Calculations on the etch step (*Ge)2(*GeI)GeI + HF(g) → (*Ge)2GeIF + *GeHI (HF breaking the Ge-Ge dimer bond) on Ge(100)-(2×1), with one I on each dimer atom (1.28 nm² cell) with RPBE//r2SCAN+rVV10 (remark: not checked against measurements) yield an initial-state adsorption energy E_ads (negative values indicate binding) of -0.07 eV, a ΔE_rxn (separated reactants → product) of 1.46 eV and a best-site reaction energy, ΔEr, with the separated reactants as the zero of energy of 1.36 eV.
Calculations on the ligand transfer F* + SiHCl(CH3)2 → H* + SiFCl(CH3)2, which hands H to a top Al atom (originally bonded to 4 F and 2 O) on non-crystalline AlOF (lateral cell area of 1.39 nm²) with HSE06-D3(BJ)//r2SCAN+rVV10 (remark: not checked against measurements; one site of one small amorphous model; the starting site has a lower form) yield an initial-state adsorption energy E_ads (negative values indicate binding) of -0.93 eV, an energy change of reaction, separated reactants to products after desorption of 0.48 eV and a ΔE from separated reactants to adsorbed products, prior to desorption of 0.60 eV.
Calculations on the etch step (*O)3Si(OSi(CH3)3) + H2O(g) → (*O)2Si(OH)(OSi(CH3)3) + *OH (H2O breaking the Si-O back bond) on amorphous SiO2 with 2.1 OSiMe3 and 2.1 OH per nm² (at the Si that starts bonded to O at 1.59, O at 1.61, O at 1.65 and O at 1.65 Å, whose 1.65 Å bond breaks, 1.45 nm² cell) with r2SCAN+rVV10 (remark: not checked against measurements; one patch of a glass that a learned potential made; one site of one small amorphous model) yield a binding energy of the reactant to the surface (negative if bound) of -0.37 eV, a ΔE (separated reactants → product) of -1.14 eV and an E(product) − E(separated reactants) at the best site found of -1.44 eV.
Calculations on the reaction N-H* + Si(NCO)4 → N-Si(NCO)3* + HNCO (first ligand exchange) on β-Si3N4(0001) (NH2: 6.0/nm², NH: 6.0/nm²) (periodic cell with a 1.50 nm² cross section) with rev-vdW-DF2//r2SCAN+rVV10 (remark: not checked against measurements) yield an initial-state adsorption energy ΔE_ads (negative if energetically favourable) of -0.57 eV, a final-state energy with the by-product desorbed, referenced to the isolated reactants of -0.46 eV, a reaction energy ΔEr before product desorption, referenced to the separated reactants of -0.89 eV and a ΔE for desorption of the volatile product of 0.42 eV.
With HSE06-D3(BJ)//r2SCAN+rVV10, we obtain for the reaction Si4H10(g) → Si2H5* + Si2H5* (dissociative adsorption) at neighbouring atoms of two dimers in one row (bare Si and bare Si) on otherwise H-covered Si(001)-2×1 (2.36 nm² cell) (remark: not checked against measurements) a binding energy before reaction (negative if bound) of -1.02 eV and a reaction energy ΔE, separated reactants → product of -3.13 eV.
With rev-vdW-DF2//r2SCAN+rVV10, we obtain for the etch step (*GeH)(*Si)2Si(OH) + HCl(g) → (*GeH)(*Si)2SiCl + H2O(g) (HCl replacing OH) on (100)-oriented Si0.5Ge0.5 with every surface dimer passivated as Si–OH and Ge–H, on alternate sides of the dimer row (scission of the 1.66 Å bond at the Si center initially coordinated by one O (1.66 Å), two Si (2.35, 2.36 Å) and one Ge (2.47 Å), 1.22 nm² cell) (remark: not checked against measurements; one random arrangement of the alloy) a binding energy of the reactant to the surface (negative if bound) of -0.45 eV, a ΣE(isolated products) − ΣE(isolated reactants) of -0.26 eV, a reaction energy before product desorption (relative to isolated reactants) of -0.64 eV and an energy required to desorb the volatile reaction product of 0.38 eV.
Calculations on the etch step (*C)2CF2 + H(g) → (*C)CHF2 + *C• (H• breaking the C-C back bond; once the site has reacted with 1 F2) on diamond(100)(2×1) with each dimer atom capped by one F (lateral cell area of 1.01 nm²) with r2SCAN+rVV10 (remark: not checked against measurements) yield an initial-state adsorption energy E_ads (negative values indicate binding) of -0.05 eV, a ΔE_rxn (separated reactants → product) of -2.26 eV and a best-site reaction energy, ΔEr, with the separated reactants as the zero of energy of -2.94 eV.
With HSE06-D3(BJ)//r2SCAN+rVV10, we obtain for the reaction Sn(NMe2)4 → Sn(NMe2)3* + NMe2* (dissociative adsorption) on clean anatase-TiO2(101) (periodic cell with a 1.16 nm² cross section) (remark: not checked against measurements) an initial-state adsorption energy ΔE_ads (negative if energetically favourable) of -2.53 eV, a product energy relative to the isolated reactants of -2.59 eV and a ΔEr (separated reactants → product) at the best site found of -2.94 eV.
With r2SCAN+rVV10, we obtain for the reaction OH* + H2O2 → OOH* + H2O (surface group's replacement) on hydroxylated rutile SnO2(110) with 4.7 terminal OH and 4.7 μ-OH per nm² (1.29 nm² slab cell) (remark: not checked against measurements; sensitive to the slab's thickness) a binding energy before reaction (negative if bound) of -0.66 eV, an energy change on going from the separated reactants to the separated products of 0.16 eV, a reaction energy for the lowest-energy site found, between separated reactants and separated products of -0.23 eV, an energy of the adsorbed products relative to the separated reactants, before desorption of -0.57 eV and an energy cost of desorbing the gaseous product from the surface of 0.72 eV.
With ωB97M-V//r2SCAN+rVV10, we obtain for the ligand transfer F* + Ga(NMe2)3 → NMe2* + GaF(NMe2)2, which hands NMe2 to a top Al atom (originally bonded to 2 O and 2 F) on fluorinated α-Al2O3(0001), θ(F) = 10.2 nm⁻² (lateral cell area of 1.37 nm²) (remark: not checked against measurements; the starting site has a lower form) an initial-state adsorption energy E_ads (negative values indicate binding) of -2.43 eV, an energy change of reaction, separated reactants to products after desorption of 0.03 eV, a ΔE from separated reactants to adsorbed products, prior to desorption of -1.89 eV and a desorption energy of the gaseous reaction product of 1.92 eV.
With RPBE//r2SCAN+rVV10, we obtain for the etch step NF3(g) → 3 F (each on 3 Nb) + N (on 3 Nb) (NF3 breaking its N-F bond) on bare niobium (110) facet (lateral cell area of 1.23 nm²) (remark: not checked against measurements) an initial-state adsorption energy E_ads (negative values indicate binding) of 0.24 eV and a ΔE_rxn (separated reactants → product) of -12.94 eV.